Simulation summary

When CaMg6Ga6 (Immm) is calculated with DFT (r2SCAN), the plasma frequency ωp is 6.36 eV, the rms Fermi velocity ⟨v_F²⟩^(1/2) is 10.1 ×10⁵ m/s, the ρ0λ product is 13.4 ×10⁻¹⁶ Ω m², the ħω_p,min is 4.47 eV, the ħω_p (max) is 7.26 eV and the ρλ product along the best axis is 11.4 ×10⁻¹⁶ Ω m².

When Fe₆CoGe (P4/mmm, No. 123) is calculated with DFT (r2SCAN), the Ge 4p orbital occupancy per atom is 3.4 and the barycentre of the filled part of the Ge 4p band referenced to the Fermi energy is -4.61 eV.

When Zr₂Se (P4/nmm, No. 129) is calculated with hybrid DFT (HSE06), the calculated bandgap energy is 0.0 eV.

We ran DFT (r2SCAN) on Mg₃Zr₁₃ (Amm2, No. 38) and found that its electronic density of states at the Fermi level N(EF) is 0.86 per eV per atom.

When CsNaPbCl6 (P312) is calculated with r2SCAN+rVV10, the calculated lowest direct bandgap including spin-orbit interaction is 2.25 eV.

When Cs₃(BH₄)(B₁₂H₁₂) (P23, No. 195) is calculated with DFT (r2SCAN), the calculated minimum direct energy gap is 5.57 eV.

We ran DFT (r2SCAN) on NbVPd (P1̄, No. 2) and found that its mean atomic volume is 15 Å³ per atom.

We ran DFT (r2SCAN) on Au₈GaSb₂ (C2/m, No. 12) and found that its Au 5d orbital occupancy per atom is 9.7, its barycentre of the filled part of the Au 5d band referenced to the Fermi energy is -4.53 eV, its Ga 4s orbital occupancy per atom is 1.5, its barycentre of the filled part of the Ga 4s band referenced to the Fermi energy is -6.07 eV, its Ga 4p orbital occupancy per atom is 2.0 and its barycentre of the filled part of the Ga 4p band referenced to the Fermi energy is -3.97 eV.

We ran DFT (r2SCAN) on Y₆Ir₅Au (Immm, No. 71) and found that its plasma frequency ωp is 4.83 eV, its rms Fermi velocity ⟨v_F²⟩^(1/2) is 6.84 ×10⁵ m/s, its ρ0λ product is 15.0 ×10⁻¹⁶ Ω m², its ħω_p,min is 3.60 eV, its ħω_p (max) is 5.41 eV and its ρλ product along the best axis is 12.3 ×10⁻¹⁶ Ω m².

We ran DFT (r2SCAN) on Fe₂Pd (Fd3̄m, No. 227) and found that its real permittivity ε′ at 633 nm is 3.3 and its imaginary part of the dielectric function at 633 nm is 20.

When La4RhInGe4 (C2/m) is calculated with DFT (r2SCAN), the net spin moment is 0.0 μ_B/atom.

When BaCuOsO₅ (C2/c, No. 15) is calculated with hybrid DFT (HSE06), the calculated minimum direct energy gap is 0.99 eV.

When Zr₄PdN₂ (Cmcm, No. 63) is calculated with DFT (r2SCAN), the enthalpy of formation is -1.4 eV/atom.

When LiVSi₂O₆ clinopyroxene (C2/c, No. 15) is calculated with r2SCAN+U, the highest spin moment in any atom-centred sphere is 1.50 μB.

When CaF₂ (Fm3̄m, No. 225) is calculated with DFT (r2SCAN), the bulk modulus B is 90 GPa. As measured, CaF2 (Fm-3m) has a bulk modulus of 86.3 GPa (fluorite, 298 K, adiabatic, from single-crystal constants).

We ran DFT (r2SCAN) on Ca₄ZnIn₃ (P4/mmm, No. 123) and found that its Ca 3d PDOS at EF (states/eV/Ca atom) is 0.34, its Zn 3d PDOS at EF (states/eV/Zn atom) is 0.005, its In 5s PDOS at EF (states/eV/In atom) is 0.043 and its In 5p PDOS at EF (states/eV/In atom) is 0.46.